Computed values

| Crystal | Symmetry | observed | Method | Remark | Result |
|---|---|---|---|---|---|
| MnCu5 | C2/m | - | DFT-r2SCAN | - | volume 12.0 Å^3/atom |
| copper molybdate-III | - | formation enthalpy -225 kcal/mol, or -1.63 eV/atom (298 K) | r2SCAN+U | - | enthalpy of formation -1.56 eV per atom |
| BaBe2N2 | I4/mcm | - | r2SCAN+rVV10 | - | enthalpy of formation -1.20 eV per atom |
| MgMoN2 | P63/mmc | - | DFT-r2SCAN | - | crystal density 6.38 g/cm^3; energy relative to competing phases -217 meV atom⁻¹; atomisation energy per atom 5.30 eV per atom |
| double perovskite barium iron molybdate | - | - | DFT-HSE06 | - | calculated band gap E_g 0.00 eV |
| Fe2IrGa | F-43m | - | DFT-r2SCAN | - | enthalpy of formation -0.26 eV per atom |
| V3MoO6 | R-3 | - | r2SCAN+U | - | net magnetic moment μ 0.00 μB per atom |
| Li2RhGa | Fm-3m | - | DFT-r2SCAN | - | crystal density 6.20 g/cm^3; energy relative to competing phases 212 meV atom⁻¹; atomisation energy per atom 3.14 eV per atom; density of states at the Fermi level 0.34 per eV per atom |
| Ca3C3Cl2 | Cmcm | - | DFT-r2SCAN | - | bulk elastic modulus 62 GPa |
| TlOH·H2O | Cmc21 | - | rev-vdW-DF2 | - | crystal density 5.66 g/cm^3; energy relative to competing phases -6 meV atom⁻¹ |
| (0001)-oriented Sb3Te2Se surface | P-3m1 | - | r2SCAN+rVV10 | - | surface energy 0.16 J m-2 |
| Li8Fe4O11 | P1 | - | r2SCAN+U | - | volume 9.2 Å^3/atom |
| orthorhombic distrontium silicide | - | - | r2SCAN+rVV10 | - | crystal density 3.42 g/cm^3; energy relative to competing phases -37 meV atom⁻¹; atomisation energy per atom 3.38 eV per atom |
| Mn4FeAl5 | P4/mmm | - | DFT-r2SCAN | - | site magnetic moment (max.) 3.16 μ_B; spontaneous magnetization 0.00 T; magnitude of the spin polarisation of the Fermi-level density of states 0.00 %; energy advantage of parallel spin alignment over the best alternative arrangement -39.4 meV per magnetic atom |
| Fe10O11 | P-1 | - | r2SCAN+U | - | site magnetic moment (max.) 3.94 μ_B; spontaneous magnetization 0.00 T; energy advantage of parallel spin alignment over the best alternative arrangement -54 meV per magnetic atom |
| cubic aluminum nitride | F-43m | AlN (wurtzite, P63mc): formation enthalpy -318.4 kJ/mol (300 K) | DFT-r2SCAN | - | enthalpy of formation -1.61 eV per atom |
| (10-14)-oriented Be2(BO3)F surface | R-3c | - | DFT-r2SCAN | - | surface energy 0.79 J m-2 |
| double perovskite LiLa2SbO6 | - | - | G0W0@r2SCAN | - | calculated E_g,dir − E_g (G0W0, no excitonic effects) 0.26 eV |
| SrPd3O6 | Cmmm | - | DFT-r2SCAN | - | bulk elastic modulus 178 GPa |
| NiMn2S4 | Fd-3m | - | DFT-r2SCAN | - | crystal density 4.18 g/cm^3; energy relative to competing phases 3 meV atom⁻¹; atomisation energy per atom 4.10 eV per atom; density of states at the Fermi level 0.36 per eV per atom |
| BaSrCaMoO6 | F-43m | - | DFT-HSE06 | - | calculated band gap E_g 3.44 eV |
| (100)-oriented Bi5In2O12 surface | C2/m | - | r2SCAN+rVV10 | - | surface energy 0.65 J m-2 |
| copper metavanadate (CuV2O6) | P-1 | - | DFT-HSE06 | relaxed again to a volume 8% larger than its try's | B (HSE06) 43 GPa; HSE06 shear modulus G 31 GPa; HSE06 Young's modulus 76 GPa |
| delafossite silver indium oxide | R-3m | - | DFT-r2SCAN | - | bulk elastic modulus 127 GPa |